Formula	System	Method	Remark	Result
Zr(NEtMe)4 adsorbed on fluorinated β-Ga2O3(010), with 2.9 terminal F and 8.7 bridging F per nm²	undissociated, 0.49 molecules/nm²	r2SCAN+rVV10	the surface is metastable, as it has a lower form; a bond of the surface opens	shortest bond length between an Zr atom of the adsorbate and an F atom of the surface 2.14 Å; shortest bond length between an N atom of the adsorbate and an Ga atom of the surface 2.02 Å; largest Zr-N bond length change upon adsorption 0.257 Å; largest C-N bond length change upon adsorption 0.064 Å; largest C-H bond length change upon adsorption -0.021 Å
ZrCl4 on α-cristobalite SiO2(101) with 4.9 F/nm²	undissociated, 0.61 molecules/nm²	r2SCAN+rVV10	-	shortest bond length between an Zr atom of the adsorbate and an F atom of the surface 2.58 Å; largest Zr-Cl bond length change upon adsorption 0.034 Å
Zr(NEtMe)4 adsorbed on Si(100)-(2×1), with one F on each dimer atom	undissociated, 0.42 molecules/nm²	r2SCAN+rVV10	partly dissociated, with a bond stretched by over 18%; at best metastable, as a reacted form is lower in r2SCAN+rVV10	shortest bond length between an Zr atom of the adsorbate and an F atom of the surface 2.31 Å; shortest bond length between an N atom of the adsorbate and an Si atom of the surface 1.84 Å; largest Zr-N bond length change upon adsorption 0.401 Å; largest C-N bond length change upon adsorption 0.037 Å; largest C-H bond length change upon adsorption -0.014 Å